Computed values

Calculations on WTaAs3 (C2/m) with PET-MAD-S 1.6 (machine-learned potential) yield an E_f of -0.28 eV/atom.
Calculations on ScZr4Ru5 (P4/mmm) with DFT-r2SCAN yield an E_f of -0.74 eV/atom.